Computed values

crystal & space group & case & method & electronic DOS in a window of about ±0.2 eV centered on the Fermi energy [states/eV per atom] \\
\hline
rock-salt InAs & Fm-3m & (110) surface, 16.0 Å film & r2SCAN & 0.533 \\